TaSiC2 (Pm), -0.75% uniaxial strain along [001]
functional: r2SCAN
lattice parameter along the a axis: 5.685 Å
b-axis length: 3.214 Å
lattice parameter c: 13.39 Å
density: 7.912 g/cm^3
nearest-neighbor distance averaged over all atoms: 1.939 Å
minimum first-shell distance around Ta: 2.016 Å

SrMg (Pm-3m, cubic)
functional: PBE+D3(BJ)
N(E) within ~0.2 eV of E_F: 0.869 states/eV per atom
avg. Fermi velocity v_F: 4.707 10⁵ m/s

Mg6SSe4Te (P3m1)
functional: LDA
average electron effective mass: 0.19 m₀

K3SI (R3)
functional: r2SCAN+D4
remark: without LO-TO splitting
highest optical phonon frequency at Γ: 229 cm^-1

Zr7Co6 (R-3m, rhombohedral)
functional: RPBE
N(E) within ~0.4 eV of E_F: 1.105 states/eV per atom

SrCo4C (Pnma)
functional: PBE
magnetic moment: 0.60 μB/atom

SrZr3O6 (P4/mmm, tetragonal)
functional: PBEsol
volume per atom: 13.7 A^3/atom

Ca2TiSnO6 (Fm-3m)
functional: rigid-ion Morse (force field)
remark: doubtful: the cell is unstable against strain in DFT
isotropic aggregate V_P: 7.941 km s⁻¹
transverse acoustic velocity v_T in polycrystalline form: 4.519 km s⁻¹
Debye temperature from elastic constants: 650.8 K